Computed values

Task: estimate the PBEsol result for the layered hexagonal aluminum nitride (0001) surface (8.4-Å-thick slab).
Answer: surface energy 1.0 J/m²

Q: What does PBEsol give for the In₆Sn (100) surface (space group C2/m) (11.2-Å-thick slab)?
A: The surface energy is 0.5 J/m².

Task: estimate the PBEsol result for the (11-20) surface of Cd2PI (space group R3m) (6.5 Å film).
Answer: surface energy 0.3 J/m²

Q: What does SevenNet-0 (machine-learned potential) give for the ordered AlP₀.₅As₀.₅ (11-20) surface (space group R3m) (3.9-Å-thick slab)?
A: The surface energy is 0.6 J/m².

Task: estimate the PBE result for the BiPd (11-20) surface (space group P6₃/mmc) (8.6-Å-thick slab).
Answer: surface energy 0.6 J/m²

Q: What does PBE give for the β-germanium nitride (0001) surface (4.6-Å-thick slab) (remark: doubtful: it includes the strain energy of another functional's geometry)?
A: The surface energy is 2.0 J/m².

Q: What does PBEsol give for the zinc-blende indium antimonide (110) surface (18.4-Å-thick slab)?
A: The surface energy is 0.4 J/m².

Q: What does PBE give for the CoPdSi₂ (100) surface (space group P2₁) (13.8-Å-thick slab) (remark: doubtful: it includes the strain energy of another functional's geometry)?
A: The surface energy is 0.8 J/m².

Task: estimate the MACE-MPA-0 (machine-learned potential) result for the (100) surface of TiSi (space group Cmmm) (7.2 Å film).
Answer: surface energy 1.8 J/m²

Task: estimate the PET-OMat-S+D3(BJ) (machine-learned potential) result for the β-gallium nitride (110) surface (6.4-Å-thick slab).
Answer: surface energy 2.1 J/m²

Task: estimate the PET-MAD-S 1.6 (machine-learned potential) result for the CaGaN (100) surface (space group P4/nmm) (7.1-Å-thick slab).
Answer: surface energy 1.1 J/m²

Task: estimate the MACE-MPA-0 (machine-learned potential) result for the HfTaNbC₃ (11-20) surface (space group P3m1) (8.0-Å-thick slab).
Answer: surface energy 2.9 J/m²

Q: What does PET-OMat-S (machine-learned potential) give for the Hg₂In (100) surface (space group I4/mmm) (3.7-Å-thick slab)?
A: The surface energy is 0.3 J/m².

Q: What does MACE-MPA-0 (machine-learned potential) give for the R-niobium pentoxide (100) surface (6.4-Å-thick slab)?
A: The surface energy is 0.7 J/m².

Q: What does PBE give for the (0001) surface of AuAg2 (space group P-3m1) (7.2 Å film)?
A: The surface energy is 0.9 J/m².

Q: What does LDA give for the ordered W₀.₅Mo₀.₅ (010) surface (space group Imma) (8.9-Å-thick slab) (remark: doubtful: it includes the strain energy of another functional's geometry)?
A: The surface energy is 3.6 J/m².

Q: What does PBE give for the rutile hafnium oxide (001) surface (4.9-Å-thick slab)?
A: The surface energy is 2.2 J/m².

Task: estimate the LDA result for the PtNiSi₂ (010) surface (space group Pmc2₁) (11.6-Å-thick slab) (remark: doubtful: it includes the strain energy of another functional's geometry).
Answer: surface energy 2.6 J/m²

Task: estimate the LDA result for the (100) surface of CdHgZnTe3 (space group Imm2) (6.7 Å film) (remark: doubtful: it includes the strain energy of another functional's geometry).
Answer: surface energy 0.3 J/m²

Q: What does SevenNet-l3i5 (machine-learned potential) give for the Ga₅Sb₄Bi (11-20) surface (space group R3m) (8.9-Å-thick slab)?
A: The surface energy is 0.4 J/m².

Q: What does revPBE give for the (10-10) surface of HfTi2C3 (space group P-3m1) (10.9 Å film) (remark: doubtful: it includes the strain energy of another functional's geometry)?
A: The surface energy is 3.9 J/m².

Q: What does PBEsol give for the ordered Ga₀.₅Al₁.₅S₃ (010) surface (space group Cm) (7.2-Å-thick slab)?
A: The surface energy is 0.6 J/m².

Task: estimate the PET-OMat-S (machine-learned potential) result for the W₂CoB₂ (100) surface (space group Immm) (7.9-Å-thick slab).
Answer: surface energy 3.9 J/m²

Q: What does PET-OMat-S (machine-learned potential) give for the BeAlB (110) surface (space group F-43m) (8.7-Å-thick slab)?
A: The surface energy is 1.9 J/m².